{"formula": "4H-SiC", "sg": "P63mc", "case": "Cu on Si's site, 4H polytype, charge -2, spin 1/2, on the hexagonal site of Si, about Cs symmetry, nucleus: Si with 4 C at 1.81 to 1.91 Å, 3.08 Å from the atom with the most spin, mean of 2 alike", "xc": "DFT-HSE06", "remark": "the isotropic part lacks core polarization", "²⁹Si principal hyperfine coupling constant (smallest in magnitude) [MHz]": -5.96, "²⁹Si A-tensor principal component of second-largest magnitude [MHz]": -6.59, "²⁹Si A-tensor eigenvalue of greatest magnitude [MHz]": -8.91}
{"formula": "Si (elemental silicon)", "case": "substitutional boron adjacent to substitutional platinum (B_Si–Pt_Si), charge 0, spin 1/2, about C3v symmetry, nucleus: Si with 4 Si at 2.36 to 2.37 Å, 5.77 Å from the atom with the most spin, mean of 3 alike", "xc": "DFT-HSE06", "remark": "the isotropic part lacks core polarization", "²⁹Si principal hyperfine coupling constant (smallest in magnitude) [MHz]": -4.18, "²⁹Si A-tensor principal component of second-largest magnitude [MHz]": -4.37, "²⁹Si A-tensor eigenvalue of greatest magnitude [MHz]": -8.53}
{"formula": "alpha-quartz SiO2", "sg": "P3221", "case": "vacancy of O, charge -1, spin 1/2, about C1 symmetry, nucleus: Si with 3 O at 1.67 to 1.70 Å and 1 Si at 2.43 Å, with the most spin", "xc": "DFT-HSE06", "remark": "a lower, rearranged state exists; the isotropic part lacks core polarization", "²⁹Si principal hyperfine coupling constant (smallest in magnitude) [MHz]": -622, "²⁹Si A-tensor principal component of second-largest magnitude [MHz]": -635, "²⁹Si A-tensor eigenvalue of greatest magnitude [MHz]": -723}
{"formula": "β-trisilicon tetranitride", "sg": "P63/m, No. 176", "case": "germanium substitutional on silicon adjacent to an oxygen substitutional on nitrogen (Ge_Si–O_N), charge 0, spin 1/2, on the N site with 3 Si at a mean 1.73 Å, about Cs symmetry, nucleus: Si with 4 N at 1.71 to 1.76 Å, 2.78 Å from the atom with the most spin, mean of 2 alike", "xc": "DFT-HSE06", "remark": "this charge is never the stable one; the isotropic part lacks core polarization", "²⁹Si principal hyperfine coupling constant (smallest in magnitude) [MHz]": 0.09, "²⁹Si A-tensor principal component of second-largest magnitude [MHz]": 0.34, "²⁹Si A-tensor eigenvalue of greatest magnitude [MHz]": -3.09}